Simulation summary

* Ca2ScAl2Se6 in No. 5: AM05 (remark: doubtful: it includes the strain energy of another functional's geometry) mixing energy relative to Ca2Sc3Se6 and Ca2Al3Se6 in the C2/m structure 7.264 meV per atom